Simulation summary

formula, space group, method, result, measured
monoclinic Mn₉Al, "P2₁, #4", r²SCAN, density 6.10 g/cm³; energy above competing phases 20 meV/atom; cohesive energy 3.32 eV/atom; states at Fermi level 0.62 per eV per atom, -
orthorhombic Rb₂CaSnO₄, "Pbcm, #57", r²SCAN+rVV10, density 5.21 g/cm³; energy above competing phases 8 meV/atom; cohesive energy 4.50 eV/atom, -
tetragonal PbO, "P4/nmm, #129", r²SCAN, density 8.73 g/cm³; energy above competing phases -198 meV/atom; cohesive energy 4.05 eV/atom, "density 9.14 g/cm³ (litharge), cohesive energy 3.4214 eV per atom (red, 0 K)"
tetragonal CuMn₁₄S₁₄At, "I4̄, #82", HSE06, density 3.65 g/cm³; energy above competing phases 34 meV/atom, -